[r2SCAN+rVV10 with HSE06 band edges] hexagonal CaAgP(10-10)/tetragonal BaAl₂Te₄(100) interface: valence offset (film less substrate) = 1.27 eV, conduction offset (film less substrate) = -0.60 eV
[r2SCAN+rVV10 with HSE06 band edges] cubic AlAs(100)/monoclinic Ba₂ZnO₃(001) interface: valence offset (film less substrate) = 2.30 eV, conduction offset (film less substrate) = -0.19 eV
[hybrid DFT (HSE06)] I-42d AgGaS2(101) on I-42d CuInS2(101) (remark: not checked against measurements): valence offset (film less substrate) = -0.62 eV, conduction offset (film less substrate) = 0.47 eV
[r2SCAN+rVV10 with HSE06 band edges] SiO₂(100) [I-42d]/rhombohedral KTbS₂(10-14) interface (remark: 4f levels left out): valence offset (film less substrate) = -2.36 eV, conduction offset (film less substrate) = 2.33 eV
[hybrid DFT (HSE06)] tetragonal CuAlTe₂(110)/tetragonal CuInSe₂(110) interface, coincidence cell 3 (remark: this method missed its lab check): valence offset (film less substrate) = 0.21 eV, conduction offset (film less substrate) = 1.58 eV
[r2SCAN+rVV10 with HSE06 band edges] tetragonal Ca₂ZnN₂(001)/hexagonal MoTe₂(0001) interface: valence offset (film less substrate) = 0.50 eV, conduction offset (film less substrate) = 0.89 eV
[r2SCAN+rVV10 with HSE06 band edges] orthorhombic Sb₂S₃(101)/rhombohedral Sr₂NI(10-11) interface: valence offset (film less substrate) = -0.43 eV, conduction offset (film less substrate) = -1.45 eV
[r2SCAN+rVV10 with HSE06 band edges] P-4m2 CdZnTe2(100) [zincblende (110)] on F-43m CdSe(110) (remark: not checked against measurements): valence offset (film less substrate) = 0.75 eV, conduction offset (film less substrate) = 0.89 eV
[r2SCAN+rVV10 with HSE06 band edges] tetragonal AgInSe₂(110)/cubic CdSe(110) interface (remark: not checked against measurements): valence offset (film less substrate) = 0.35 eV, conduction offset (film less substrate) = -0.16 eV
[r2SCAN+rVV10 with HSE06 band edges] orthorhombic MoO₃(100)/tetragonal ZnSnP₂(110) interface: valence offset (film less substrate) = -2.90 eV, conduction offset (film less substrate) = -1.42 eV
[r2SCAN+rVV10 with HSE06 band edges] tetragonal MgF₂(110)/tetragonal CdGeAs₂(101) interface: valence offset (film less substrate) = -6.68 eV, conduction offset (film less substrate) = 2.50 eV
[r2SCAN+rVV10 with HSE06 band edges] hexagonal CaAgAs(10-10)/SiO₂(100) [P4₃2₁2] interface: valence offset (film less substrate) = 4.62 eV
[r2SCAN+rVV10 with HSE06 band edges] orthorhombic Ta₃N₅(110)/cubic CoAl₂O₄(111) interface: valence offset (film less substrate) = -0.27 eV, conduction offset (film less substrate) = -3.13 eV
[r2SCAN+rVV10 with HSE06 band edges] tetragonal ZnP₂(001)/tetragonal Zr₃GeO₈(001) interface: valence offset (film less substrate) = 3.30 eV, conduction offset (film less substrate) = -0.29 eV
[hybrid DFT (HSE06)] F-43m AlP(110) on I-42d CuGaS2(110), fit 4 (remark: this method missed its lab check): valence offset (film less substrate) = -0.07 eV, conduction offset (film less substrate) = 0.00 eV
[r2SCAN+rVV10 with HSE06 band edges] monoclinic Lu₂WO₆(100)/tetragonal ZnGeP₂(100) interface: valence offset (film less substrate) = -3.17 eV, conduction offset (film less substrate) = -0.29 eV